Simulation summary

We ran DFT-PBEsol on Ca3ZnAl3Ga2 [P-62m] and found that its phonon-limited resistivity at 300 K is 35.3 μΩ cm.
We ran DFT-PBEsol on V3Ag [Cmmm] (lattice fixed to that of V3Zn) and found that its phonon-limited resistivity at 300 K is 23.4 μΩ cm.
When Mg2LuAg [F-43m] is calculated with DFT-PBEsol, the phonon-limited resistivity at 300 K is 18.3 μΩ cm.
When TiNbNi2Zn2 [P-3m1] is calculated with DFT-PBEsol, the phonon-limited resistivity at 300 K is 17.5 μΩ cm.
We ran DFT-PBEsol on La2CuZnAl6 [P4mm] and found that its phonon-limited resistivity at 300 K is 17.4 μΩ cm.
When ordered Nb0.5Ta0.5Mo2 [Cmm2] is calculated with DFT-r2SCAN, the phonon-limited resistivity at 300 K is 6.2 μΩ cm.
When Ta2RuAl3 [P63/mmc] is calculated with DFT-r2SCAN, the phonon-limited resistivity at 300 K is 60.1 μΩ cm.
We ran DFT-PBEsol on LaZnSi [P63/mmc] and found that its phonon-limited resistivity at 300 K is 49.7 μΩ cm.
We ran DFT-PBEsol on BaCuSi2 [R-3m] and found that its phonon-limited resistivity at 300 K is 34.5 μΩ cm.
We ran DFT-PBEsol on ordered Ba0.5Ca0.5 [Fd-3m] (lattice fixed to that of BaSr) (remark: doubtful: two programs disagree under PBEsol) and found that its phonon-limited resistivity at 300 K is 81.0 μΩ cm.
When ScIrAg6 [Fm-3m] (lattice fixed to that of ScIrRh6) is calculated with DFT-PBEsol, the phonon-limited resistivity at 300 K is 32.5 μΩ cm.
We ran DFT-r2SCAN on HfTi2Au2NiAl3 [Amm2] (remark: doubtful) and found that its phonon-limited resistivity at 300 K is 116.0 μΩ cm.
We ran DFT-r2SCAN on Pd5Ga [P-62m] and found that its phonon-limited resistivity at 300 K is 13.6 μΩ cm.
When AgTi [P-6m2] is calculated with DFT-PBEsol, the phonon-limited resistivity at 300 K is 52.7 μΩ cm.
We ran DFT-r2SCAN on RuIrNiAl3 [P3m1] (lattice fixed to that of RuCoNiAl3) and found that its phonon-limited resistivity at 300 K is 7.0 μΩ cm.
When TaAlSi [Fdd2] is calculated with DFT-r2SCAN, the phonon-limited resistivity at 300 K is 19.4 μΩ cm.
When HfTiAl4 [F-43m] is calculated with DFT-PBEsol (remark: doubtful), the phonon-limited resistivity at 300 K is 31.8 μΩ cm.
When NbAl [P4/nmm] is calculated with DFT-PBEsol, the phonon-limited resistivity at 300 K is 31.8 μΩ cm.
When Ta4CoSi [I422] is calculated with DFT-PBEsol, the phonon-limited resistivity at 300 K is 70.8 μΩ cm.
We ran DFT-PBEsol on Ru2CuAl9 [P-3m1] and found that its phonon-limited resistivity at 300 K is 23.9 μΩ cm.
When Ca3Pd2 [Immm] is calculated with DFT-r2SCAN, the phonon-limited resistivity at 300 K is 20.3 μΩ cm.
We ran DFT-PBEsol on Ta2GeB [P63/mmc] and found that its phonon-limited resistivity at 300 K is 20.2 μΩ cm.
We ran DFT-r2SCAN on ordered Ta0.5Nb0.5W3 [P4/mmm] and found that its phonon-limited resistivity at 300 K is 5.1 μΩ cm.
When LaPt2Al3 [P6/mmm] is calculated with DFT-r2SCAN, the phonon-limited resistivity at 300 K is 24.3 μΩ cm.